Simulation summary

Rb2LiScCl6 (Fm-3m) / a search for hops corrected in HSE06 (with a learned potential, which alone relaxed some or all structures) / V_Cl hopping barrier E_mig for the easiest percolating pathway at the HSE06 level: 0.668 eV
cobalt zirconium chloride CoZr6Cl15 (#229), ion: Cl, by: vacancy, directions: 1 / a search for hops corrected in HSE06 (with a learned potential, which alone relaxed some or all structures) (remark: here with no correction for the supercell's size) / V_Cl hopping barrier E_mig for the easiest percolating pathway at the HSE06 level: 0.99 eV